When ordered Zn$_{0.75}$Cd$_{0.25}$S$_{0.25}$Se$_{0.5}$Te$_{0.25}$ in P1, no. 1 (uniaxially strained by +1.6% along [001], zero transverse strain) is calculated with r2SCAN, the static relative permittivity is 10.